| formula | space group | system | theory | result |
|---|---|---|---|---|
| SnSi2O6 | C2 | on the lattice of Si2GeO6 | DFT-PBEsol | avg. NN distance rNN 1.659 Å; mean bond length between the Sn site and its 4 nearest neighbours 1.933 Å |
| tetragonal SrRh4P3 | No. 123 | under +1.2% shear between [110] and [001] | DFT-r2SCAN | avg. NN distance rNN 2.438 Å; distance from phosphorus to the closest atom in its first coordination shell 2.314 Å; distance from phosphorus to the furthest atom in its first coordination sphere 2.422 Å |
| O3-NaScO2 | No. 166 | under +6.75% shear between [0001] and [1-100] | DFT-r2SCAN | avg. NN distance rNN 2.162 Å; distance from scandium to the closest atom in its first coordination shell 2.116 Å; distance from scandium to the furthest atom in its first coordination sphere 2.145 Å |
| TaRh2Co | Ama2 | on the lattice of WRh2Co | DFT-PBEsol | avg. NN distance rNN 2.581 Å; mean bond length between the Ta site and its 12 nearest neighbours 2.656 Å |
| In2Li2SrP2 | R-3m | on the lattice of Na2Li2SrP2 | DFT-r2SCAN | avg. NN distance rNN 2.752 Å; mean bond length between the In site and its 11 nearest neighbours 3.113 Å |
| hexagonal URhIn | No. 189 | (0001) biaxial strain, ε∥ = +1.5%, ε⊥ = 0 | DFT-PBEsol | avg. NN distance rNN 2.823 Å; distance from uranium to the closest atom in its first coordination shell 2.988 Å; distance from uranium to the furthest atom in its first coordination sphere 3.336 Å |
| SrPd2AsP3 | Imm2 | +1.6% biaxial strain in the (010) plane, other dimensions held | DFT-r2SCAN | avg. NN distance rNN 2.431 Å; distance from arsenic to the closest atom in its first coordination shell 2.309 Å; distance from arsenic to the furthest atom in its first coordination sphere 2.552 Å |
| orthorhombic InSc3N4 | No. 44 | constrained to the GaSc3N4 lattice | DFT-r2SCAN | avg. NN distance rNN 2.087 Å; mean bond length between the In site and its 3 nearest neighbours 2.113 Å |
| orthorhombic KAlO2 | - | (001) biaxial strain, ε∥ = +1.6%, ε⊥ = 0 | DFT-r2SCAN | avg. NN distance rNN 2.018 Å; distance from oxygen to the closest atom in its first coordination shell 1.762 Å; distance from oxygen to the furthest atom in its first coordination sphere 1.771 Å |
| SrAg2AuGa4 | I4/mmm | +3.6% uniaxial strain along [001], other dimensions held | DFT-r2SCAN | avg. NN distance rNN 2.767 Å; distance from strontium to the closest atom in its first coordination shell 3.418 Å; distance from strontium to the furthest atom in its first coordination sphere 3.672 Å |
| monoclinic Mg3SnPb2As3Sb3 | No. 8 | constrained to the Cd3SnPb2As3Sb3 lattice | DFT-r2SCAN | avg. NN distance rNN 2.689 Å; mean bond length between the Mg site and its 4 nearest neighbours 2.730 Å |
| MnRu3Co | I4mm | on the lattice of MnFe3Co | DFT-r2SCAN | avg. NN distance rNN 2.423 Å; mean bond length between the Ru site and its 8 nearest neighbours 2.477 Å |
| orthorhombic CaPd3Ge | No. 74 | constrained to the BaPd3Ge lattice | DFT-r2SCAN | avg. NN distance rNN 2.608 Å; mean bond length between the Ca site and its 15 nearest neighbours 3.441 Å |
| orthorhombic W4Ta3ReSn4 | No. 38 | constrained to the W4ReMo3Sn4 lattice | DFT-r2SCAN | avg. NN distance rNN 2.729 Å; mean bond length between the Ta site and its 13 nearest neighbours 2.941 Å |
| monoclinic AlGaV2O8 | No. 8 | constrained to the AlGaNb2O8 lattice | DFT-r2SCAN | avg. NN distance rNN 1.813 Å; average first-shell bond length around the V site 1.928 Å |
| hexagonal Zr3IrCoNiAl3 | No. 174 | (0001) biaxial strain, ε∥ = +3.6%, ε⊥ = 0 | DFT-r2SCAN | avg. NN distance rNN 2.626 Å; distance from zirconium to the closest atom in its first coordination shell 2.730 Å; distance from zirconium to the furthest atom in its first coordination sphere 3.138 Å |
| tetragonal NbCr6Mo | No. 123 | under +3.38% shear between [100] and [001] | DFT-r2SCAN | avg. NN distance rNN 2.496 Å; distance from molybdenum to the closest atom in its first coordination shell 2.500 Å; distance from molybdenum to the furthest atom in its first coordination sphere 2.559 Å |
| triclinic LuBrClI | No. 2 | constrained to the LaBrClI lattice | DFT-PBEsol | avg. NN distance rNN 2.914 Å; mean bond length between the Lu site and its 9 nearest neighbours 3.066 Å |
| monoclinic HfVS4 | No. 12 | constrained to the HfSnS4 lattice | r2SCAN+D3(BJ) | avg. NN distance rNN 2.467 Å; mean bond length between the V site and its 6 nearest neighbours 2.451 Å |
| SnC6Si | Amm2 | +2% uniaxial strain along [010], other dimensions held | r2SCAN+rVV10 | avg. NN distance rNN 1.543 Å; distance from tin to the closest atom in its first coordination shell 2.217 Å; distance from tin to the furthest atom in its first coordination sphere 2.217 Å |
| monoclinic Cd5HgO6 | No. 12 | (001) biaxial strain, ε∥ = +1.6%, ε⊥ = 0 | DFT-r2SCAN | avg. NN distance rNN 2.364 Å; distance from cadmium to the closest atom in its first coordination shell 2.328 Å; distance from cadmium to the furthest atom in its first coordination sphere 2.418 Å |
| monoclinic CuHgTlTe3 | No. 8 | constrained to the CuHgInTe3 lattice | DFT-r2SCAN | avg. NN distance rNN 2.649 Å; mean bond length between the Tl site and its 4 nearest neighbours 2.885 Å |
| rhombohedral Bi3SbSeTe5 | No. 160 | (0001) biaxial strain, ε∥ = +3%, ε⊥ = 0 | HSE06+D3 | avg. NN distance rNN 3.055 Å; distance from tellurium to the closest atom in its first coordination shell 3.023 Å; distance from tellurium to the furthest atom in its first coordination sphere 3.277 Å |
| monoclinic AlNbO4 | - | +1.6% strain along [010], no Poisson relaxation | DFT-r2SCAN | avg. NN distance rNN 1.865 Å; distance from aluminum to the closest atom in its first coordination shell 1.842 Å; distance from aluminum to the furthest atom in its first coordination sphere 1.960 Å |